Simulation summary

| compound | system | theory | remark | net charge of the adsorbed species by Bader analysis [e] | change in work function due to adsorption [eV] | highest-frequency harmonic mode of the adsorbate [cm-1] |
|---|---|---|---|---|---|---|
| AlH<sub>3</sub>(N(CH<sub>3</sub>)<sub>3</sub>) on Rh(111) with an Al precoverage of 11.9 nm⁻² | surface cell area 1.01 nm² | rev-vdW-DF2 | the search may have missed a lower arrangement of the layer | -0.67 | -1.54 | 3047 |
| COOH adsorbed on Mo(321) precovered with 1.2 PhEt per nm² | 1.67 nm² cell, PhEt: ethylbenzene | rev-vdW-DF2 | - | -0.89 | 0.10 | 3514 |
| HCOOH on Ir(211) at an initial Cp coverage of 1.6 nm⁻² | surface cell area 1.82 nm² | rev-vdW-DF2 | - | -0.02 | -0.25 | 3015 |